{"formula": "monoclinic hafnium dioxide", "case": "complex of O-site N and Hf-site Sn, charge 0, spin 1/2, on the O site with 3 Hf at a mean 2.08 Å, about C1 symmetry, nucleus: O with 3 Hf at 2.03 to 2.14 Å, 2.87 Å from the atom with the most spin", "xc": "r²SCAN on HSE06 geometries", "remark": "this charge is never the stable one", "¹⁷O NQCC [MHz]": -0.66, "spin density integrated over the atom's Voronoi cell [electrons]": 0.030}